Simulation summary

| crystal | symmetry | method | remark | result |
|---|---|---|---|---|
| SrNi$_4$Au$_8$ | I4/mmm, #139 | r²SCAN | - | DOS at the Fermi level 0.55 per eV per atom |
| Cs4Ag3SrF12 | Im-3m | r²SCAN | - | ΔH$_f$ -2.5 eV per atom |
| BiZnCrO$_5$ | P2$_1$/c, #14 | r2SCAN+U | - | electron band mass 4.90 m₀ |
| InSnSb | Cm, #8 | r2SCAN+rVV10 | - | resistivity–mean free path product along the worst axis 24.1 ×10⁻¹⁶ Ω m² |
| V$_2$CoPt$_6$ | Fmmm, #69 | r2SCAN+SOC | - | magnetocrystalline anisotropy K 3.71 MJ/m³; MCA energy 1.0 meV per magnetic atom |
| Pr$_6$Fe$_{13}$Pb | I4/mcm, #140 | r²SCAN | - | DOS at the Fermi level 0.71 per eV per atom |
| Zr$_2$Pt$_3$Zn | P4mm, #99 | r²SCAN | - | R(450 nm) 46 %; R(550 nm) 48 %; R(633 nm) 44 %; R(650 nm) 44 % |
| Ti$_2$NbZn | I4/mmm, #139 | r²SCAN | metallic, and in good metals electrons carry most of the heat | Pugh ratio (K/G) 2.42; speed of sound (longitudinal) 5.50 km/s; shear wave velocity 2.83 km/s; average sound velocity 3.17 km/s; Debye temp. 372 K; minimum lattice thermal conductivity κ$_{min}$ 0.96 W/(m K) |